With HSE06, we obtain for the (11-20) surface of Pb2CdSeTe2 (P3m1) (4.4 Å thick film) a surface energy of 0.11 J/m².